DFT (r2SCAN) predicts that CdGe2O5 [P-1] has an effective mass of electrons at an angle of 10° to [1−10] of 0.25 m_e, an effective mass of electrons at an angle of 8° to [111] of 0.27 m_e and an effective mass of electrons at an angle of 13° to [11−1] of 0.29 m_e.
r2SCAN+rVV10 predicts that La3ScTe6 (lanthanum scandium telluride) [Pnnm] has an electron effective mass along [001] of 0.29 m_e, a b-axis electron effective mass of 0.47 m_e and an electron effective mass along a of 0.65 m_e.
DFT (r2SCAN) gives BiAlO4 [Cmmm] an electron effective mass along a of 0.14 m_e, a b-axis electron effective mass of 0.21 m_e and an electron effective mass along [001] of 0.22 m_e.
DFT (r2SCAN) gives Rb3InV2O8 (rubidium indium vanadium oxide) [P-3m1] a me* (∥ ab) of 4.8 m_e.
r2SCAN+rVV10 predicts that C16H13N3O4 [P-1] has a me* (2° from [100]) of 12 m_e and an electron effective mass me* (16° off the b-axis) of 48 m_e.
DFT (r2SCAN) predicts that BaAg2GeF8 [P2/m] has an electron effective mass me* at 5° from the (001) normal of 0.51 m_e, a b-axis electron effective mass of 0.52 m_e and a me* (5° from [100]) of 0.62 m_e.
DFT (r2SCAN) predicts that CdRhTeO6 [P-31c] has a me* (∥ ab) of 4.8 m_e and an electron effective mass along [001] of 13 m_e.
DFT (r2SCAN) predicts that Ba11Os4O24 (barium osmium oxide) [I4_1/a] has a me* (∥ ab) of 15 m_e and an electron effective mass along [001] of 11 m_e.
r2SCAN+U gives PbV6O11 (lead vanadium oxide) [Cc] a me* (21° from a*) of 7.7 m_e, an effective mass of electrons at an angle of 3° to [10−1] of 14 m_e and a b-axis electron effective mass of 30 m_e.
r2SCAN+U+rVV10 gives RbMnICl6 [Cm] an electron effective mass at 7° from the c axis of 0.59 m_e, a b-axis electron effective mass of 3.1 m_e and a me* (7° from a*) of 4.6 m_e.
r2SCAN+rVV10 predicts that SbP3Se9 [Cc] has a me* (5° from [100]) of 0.85 m_e, a b-axis electron effective mass of 1.3 m_e and an electron effective mass me* at 5° from the (001) normal of 2.3 m_e.
r2SCAN+rVV10 gives C6H18AsCl2NSi2 [P-1] a [110]-direction electron mass of 1.3 m_e.